DFT results

We ran r2SCAN+rVV10 on tetragonal Tl2GeTe5 [I4/mcm] (spin polarisation off) and found that its B_0 is 26 GPa.
We ran DFT-PBE on cubic ReKO3 [Pm-3m] and found that its B_0 is 205 GPa.
When orthorhombic HoLiSiO4 [Pnma] is calculated with r2SCAN+rVV10, the B_0 is 95 GPa.
When hexagonal Ru3Sc3SiAs2 [P-62m] is calculated with DFT (r2SCAN), the B_0 is 169 GPa.